C impurity in Al₃₆Ga₁₂N₄₈
functional: VASP (PBEsol, Makov-Payne)
ε(+/−) depth: 0.363 eV
vertical ionization energy of the defect: 1.96 eV

tin-doped Al₂₆Ga₂₀B₂N₄₈ subjected to −1% strain
functional: HSE (32% exact exchange) with Kumagai-Oba charge correction
ε(+/−) depth: 0.221 eV
correlation energy (U): 0.190 eV

tin-doped Al₃₈Ga₈In₂N₄₈ subjected to +2% strain
functional: HSE (32% exact exchange) with Kumagai-Oba charge correction
ε(+/−) depth: 0.422 eV
correlation energy (U): -0.272 eV
vertical ionization energy of the defect: 1.76 eV

C in Al24Ga22In2N48 at +2% strain
functional: VASP (PBEsol, Makov-Payne)
ε(+/−) depth: -0.245 eV
correlation energy (U): 0.569 eV
vertical ionization energy of the defect: 0.706 eV

O impurity in Al₂₅Ga₂₃N₄₈
functional: HSE (32% exact exchange) with Kumagai-Oba charge correction
ε(+/−) depth: 0.273 eV
correlation energy (U): -0.261 eV

Sn impurity in Al₃₂Ga₁₄B₂N₄₈
functional: VASP (PBEsol, Makov-Payne)
ε(+/−) depth: -0.163 eV
correlation energy (U): 0.431 eV
vertical ionization energy of the defect: 1.19 eV

Sn impurity in Al₂₅Ga₂₂In₁N₄₈
functional: HSE (32% exact exchange) with Kumagai-Oba charge correction
ε(+/−) depth: 0.229 eV
correlation energy (U): -0.301 eV
vertical ionization energy of the defect: 1.75 eV

Sn impurity in Al₁₈Ga₂₈In₂N₄₈
functional: VASP (PBEsol, Makov-Payne)
ε(+/−) depth: -0.555 eV
correlation energy (U): 1.18 eV
vertical ionization energy of the defect: 0.684 eV